At the transition-state theory on optB88-vdW//r2SCAN+rVV10 (no better than guessing on published processes) level, the initial uptake of BCl3 with no inhibitor on bare Si(100), with buckled dimers (p(2×2)) versus methylated amorphous SiO2 (a model of SiOCH), with 2.8 Si-CH3 and 1.4 OH per nm² (precursor at 10 Pa) (remark: r2SCAN+rVV10 missed its lab check on sticking probabilities; first steps on ideal surfaces, not a film's selectivity; one patch of a glass that a learned potential made; the slab may have a lower form; this approach missed its lab check on selectivity; uptake on bare Si may be too high) shows a Δlog₁₀(uptake rate) at 400 °C (bare Si minus SiOCH) of 4.2.